[DFT-r2SCAN] Nb2HgC (P-3m1, no. 164), (0001) surface (remark: on (0001), nearest to Hg): r2SCAN H2O(g) dissociative chemisorption barrier = 1.34 eV, H2O dissociation barrier relative to the adsorbed molecule at the r2SCAN level = 1.55 eV, TS energy for H2O bond scission calculated with the r2SCAN meta-GGA = 1.34 eV